* densified SiO₂ glass, one Ar atom, diffusion bottleneck of a single cell, in an Si8O8 ring, centered 1.71 Å from the closest atom of the guest-free glass, closest contact d(Ar–O) = 2.52 Å: r2SCAN+rVV10 (remark: not checked against measurements; the glass is a bond-switching model) activation energy for permeation, from the gas phase to the top of the easiest path through the glass 2.02 eV, diffusion barrier (highest point on the lowest-barrier path through the glass, relative to the lowest-energy site) 2.17 eV, ΔZPE (permeation barrier) 0.03 eV